Simulation summary

Task: estimate the HSE06-D3(BJ)//r2SCAN+rVV10 with a ωB97M-V cluster correction result for the reaction O-SnMe3* + NH3 → O-SnMe2(NH2)* + CH4 (co-reactant's ligand exchange; following O-H* + SnMe4 → O-SnMe3* + CH4; the grafted Sn is bonded to one O of the surface) on hydroxylated α-cristobalite SiO2(101) (single silanols, 4.9 OH/nm²) (simulation box cross-sectional area: 1.63 nm2) (remark: not checked against measurements).
Answer: adsorption energy before reaction (negative if bound) -0.60 eV, reaction energy (from the separated reactants to the separated products) -0.51 eV, reaction energy (from the separated reactants to the adsorbed products, before desorption) -0.64 eV and desorption energy of the gaseous product 0.13 eV